{"formula": "cubic antiperovskite CuMn3N", "xc": "the RPA on formation and cohesion (on r2SCAN's orbitals)", "atomisation energy per atom within the random phase approximation (RPA) [eV per atom]": 3.29}